Simulation summary

| crystal | symmetry | method | remark | result |
|---|---|---|---|---|
| ordered In0.8Al0.2N | R3m | PBEsol | - | C44 48.75 GPa; Poisson's ratio (Hill) 0.324; calculated Vickers hardness (empirical relation) 8.730 GPa; polycrystalline longitudinal elastic wave velocity v_l 5.894 km/s; S-wave velocity of the polycrystalline material 3.009 km/s; Debye temperature from elastic constants 411.9 K |
| CsBC | P-6m2 | PBEsol | - | C44 43.02 GPa; polycrystalline longitudinal elastic wave velocity v_l 6.111 km/s; S-wave velocity of the polycrystalline material 3.746 km/s; Debye temperature from elastic constants 506.6 K |
| Cd3HgBe2Te6 | P3m1 | SevenNet-0+D3(BJ) (machine-learned potential) | - | C44 7.79 GPa; Poisson's ratio (Hill) 0.395; polycrystalline longitudinal elastic wave velocity v_l 3.150 km/s; S-wave velocity of the polycrystalline material 1.313 km/s; Debye temperature from elastic constants 142.6 K |
| CsZnSb | P63/mmc | PET-MAD-S 1.6 (machine-learned potential) | - | C44 13.13 GPa; Poisson's ratio (Hill) 0.200; polycrystalline longitudinal elastic wave velocity v_l 3.226 km/s; S-wave velocity of the polycrystalline material 1.977 km/s; Debye temperature from elastic constants 196.2 K |
| LiGeP | P3m1 | PET-OMat-S+D3(BJ) (machine-learned potential) | - | C44 11.59 GPa; Poisson's ratio (Hill) 0.276; polycrystalline longitudinal elastic wave velocity v_l 4.692 km/s; S-wave velocity of the polycrystalline material 2.608 km/s; Debye temperature from elastic constants 331.2 K |
| Cd5HgS4Te2 | P3m1 | PET-OMat-S (machine-learned potential) | - | C44 14.01 GPa; Poisson's ratio (Hill) 0.341; polycrystalline longitudinal elastic wave velocity v_l 3.459 km/s; S-wave velocity of the polycrystalline material 1.698 km/s; Debye temperature from elastic constants 183.8 K |
| PtCuAg2 | P4mm | EAM (force field) | doubtful: it relaxed to a cell whose proportions differ from the given one's by over 8% | C44 57.21 GPa; Poisson's ratio (Hill) 0.343; polycrystalline longitudinal elastic wave velocity v_l 3.775 km/s; S-wave velocity of the polycrystalline material 1.846 km/s; Debye temperature from elastic constants 250.2 K |
| NiPt3Cu8 | P-3m1 | EAM (force field) | - | C44 42.69 GPa; Poisson's ratio (Hill) 0.352; polycrystalline longitudinal elastic wave velocity v_l 4.005 km/s; S-wave velocity of the polycrystalline material 1.915 km/s; Debye temperature from elastic constants 280.0 K |
| LaAuSi | P63/mmc | MACE-MPA-0 (machine-learned potential) | - | C44 35.57 GPa; Poisson's ratio (Hill) 0.262; polycrystalline longitudinal elastic wave velocity v_l 3.699 km/s; S-wave velocity of the polycrystalline material 2.101 km/s; Debye temperature from elastic constants 242.6 K |
| Sr2CaRuSe6 | I4/m | SevenNet-0 (machine-learned potential) | - | C44 11.79 GPa; Poisson's ratio (Hill) 0.376; polycrystalline longitudinal elastic wave velocity v_l 3.705 km/s; S-wave velocity of the polycrystalline material 1.653 km/s; Debye temperature from elastic constants 186.4 K |
| CoAuNi | I4mm | PET-OMat-S (machine-learned potential) | - | C44 79.64 GPa; Poisson's ratio (Hill) 0.339; polycrystalline longitudinal elastic wave velocity v_l 4.333 km/s; S-wave velocity of the polycrystalline material 2.138 km/s; Debye temperature from elastic constants 301.6 K |
| VMo3 | P4/mmm | MACE-MPA-0 (machine-learned potential) | - | C44 69.38 GPa; Poisson's ratio (Hill) 0.350; polycrystalline longitudinal elastic wave velocity v_l 6.756 km/s; S-wave velocity of the polycrystalline material 3.246 km/s; Debye temperature from elastic constants 438.3 K |
| HfZrV2Ge2 | I4mm | MACE-MPA-0 (machine-learned potential) | - | C44 78.60 GPa; Poisson's ratio (Hill) 0.287 |
| Mg2PbSiP4 | I-4 | MACE-MPA-0 (machine-learned potential) | - | C44 24.98 GPa; Poisson's ratio (Hill) 0.358; polycrystalline longitudinal elastic wave velocity v_l 5.056 km/s; S-wave velocity of the polycrystalline material 2.377 km/s; Debye temperature from elastic constants 275.6 K |
| SnSi5 | P3m1 | PBEsol | - | C44 43.75 GPa; Poisson's ratio (Hill) 0.257; calculated Vickers hardness (empirical relation) 6.925 GPa; polycrystalline longitudinal elastic wave velocity v_l 6.582 km/s; S-wave velocity of the polycrystalline material 3.766 km/s; Debye temperature from elastic constants 443.4 K |
| Au3Cu2In | P-6m2 | PET-OMat-S (machine-learned potential) | - | C44 36.54 GPa; Poisson's ratio (Hill) 0.418; polycrystalline longitudinal elastic wave velocity v_l 3.095 km/s; S-wave velocity of the polycrystalline material 1.162 km/s; Debye temperature from elastic constants 152.6 K |
| Hf4CoP | I422 | PET-OMat-S (machine-learned potential) | - | C44 58.15 GPa; Poisson's ratio (Hill) 0.329; polycrystalline longitudinal elastic wave velocity v_l 4.012 km/s; S-wave velocity of the polycrystalline material 2.027 km/s; Debye temperature from elastic constants 258.6 K |
| Cs4RbAgO2Te | P4/mmm | GAM | - | C44 4.67 GPa; maximum zone-centre vibrational frequency of the computational cell 442.4 1/cm; formation energy referenced to the P4/mmm phases of Cs5AgO2Te and Rb5AgO2Te 6.140 meV per atom; Poisson's ratio (Hill) 0.323; polycrystalline longitudinal elastic wave velocity v_l 2.505 km/s; S-wave velocity of the polycrystalline material 1.281 km/s |
| Zr4RuRh | P4/mmm | SevenNet-0 (machine-learned potential) | - | C44 6.73 GPa; Poisson's ratio (Hill) 0.450; polycrystalline longitudinal elastic wave velocity v_l 4.087 km/s; S-wave velocity of the polycrystalline material 1.236 km/s; Debye temperature from elastic constants 155.4 K |
| FeAl2Si | P6_3/mmc | SevenNet-l3i5 (machine-learned potential) | - | C44 49.04 GPa; Poisson's ratio (Hill) 0.325; polycrystalline longitudinal elastic wave velocity v_l 6.932 km/s; S-wave velocity of the polycrystalline material 3.530 km/s; Debye temperature from elastic constants 493.9 K |
| Cs3Br2I | P-3m1 | SevenNet-0 (machine-learned potential) | - | C44 6.79 GPa; Poisson's ratio (Hill) 0.390; polycrystalline longitudinal elastic wave velocity v_l 2.035 km/s; S-wave velocity of the polycrystalline material 0.863 km/s; Debye temperature from elastic constants 77.19 K |
| InGa4Al2P7 | R3m | PET-OMat-S (machine-learned potential) | - | C44 39.69 GPa; Poisson's ratio (Hill) 0.248; calculated Vickers hardness (empirical relation) 6.792 GPa; polycrystalline longitudinal elastic wave velocity v_l 6.069 km/s; S-wave velocity of the polycrystalline material 3.512 km/s; Debye temperature from elastic constants 416.7 K |
| Hg3CdSe2Te2 | R3m | Stillinger-Weber (force field) | - | C44 16.38 GPa; Poisson's ratio (Hill) 0.328; polycrystalline longitudinal elastic wave velocity v_l 3.050 km/s; S-wave velocity of the polycrystalline material 1.542 km/s; Debye temperature from elastic constants 164.3 K |
| WC-type ZrTe | - | PET-OMAD-S (machine-learned potential) | - | C44 103.3 GPa; Poisson's ratio (Hill) 0.235; polycrystalline longitudinal elastic wave velocity v_l 4.886 km/s; S-wave velocity of the polycrystalline material 2.877 km/s; Debye temperature from elastic constants 331.9 K |
| Ba2CaBi2 | P-3m1 | PBEsol+D3(BJ) | - | C44 13.10 GPa; maximum zone-centre vibrational frequency of the computational cell 127.0 1/cm; formation energy referenced to the P-3m1 phases of Ba3Bi2 and Ca3Bi2 54.7 meV per atom; Poisson's ratio (Hill) 0.339; polycrystalline longitudinal elastic wave velocity v_l 2.670 km/s; S-wave velocity of the polycrystalline material 1.317 km/s |
| Cu2MnSiSe4 | I-42m | LC-ωPBE | - | C44 37.51 GPa; largest atomic spin magnetic moment 4.548 Bohr magnetons; Poisson's ratio (Hill) 0.331; polycrystalline longitudinal elastic wave velocity v_l 4.662 km/s; S-wave velocity of the polycrystalline material 2.341 km/s; Debye temperature from elastic constants 282.1 K |
| SrCdO2 | P3_121 | MACE-MPA-0 (machine-learned potential) | - | C44 13.88 GPa; Poisson's ratio (Hill) 0.397; polycrystalline longitudinal elastic wave velocity v_l 4.304 km/s; S-wave velocity of the polycrystalline material 1.781 km/s; Debye temperature from elastic constants 225.9 K |
| Cd4Zn2Se5Te | P3m1 | Stillinger-Weber (force field) | - | C44 25.02 GPa; Poisson's ratio (Hill) 0.287; polycrystalline longitudinal elastic wave velocity v_l 4.082 km/s; S-wave velocity of the polycrystalline material 2.232 km/s; Debye temperature from elastic constants 247.6 K |
| FeCu4S4 | I-42m | PET-OMat-S (machine-learned potential) | - | C44 28.56 GPa; Poisson's ratio (Hill) 0.343; polycrystalline longitudinal elastic wave velocity v_l 4.776 km/s; S-wave velocity of the polycrystalline material 2.336 km/s; Debye temperature from elastic constants 305.5 K |
| In2Al2As3Sb | R3m | SG4 | - | C44 22.31 GPa; Poisson's ratio (Hill) 0.307; calculated Vickers hardness (empirical relation) 3.827 GPa; polycrystalline longitudinal elastic wave velocity v_l 4.320 km/s; S-wave velocity of the polycrystalline material 2.278 km/s; Debye temperature from elastic constants 253.4 K |
| Y4InZn | P4/mmm | SevenNet-0 (machine-learned potential) | - | C44 12.73 GPa; Poisson's ratio (Hill) 0.406; polycrystalline longitudinal elastic wave velocity v_l 3.607 km/s; S-wave velocity of the polycrystalline material 1.433 km/s; Debye temperature from elastic constants 159.8 K |
| Nb4C2SnS | P-6m2 | PET-OMat-S (machine-learned potential) | - | C44 112.8 GPa; Poisson's ratio (Hill) 0.241; polycrystalline longitudinal elastic wave velocity v_l 6.334 km/s; S-wave velocity of the polycrystalline material 3.701 km/s; Debye temperature from elastic constants 494.9 K |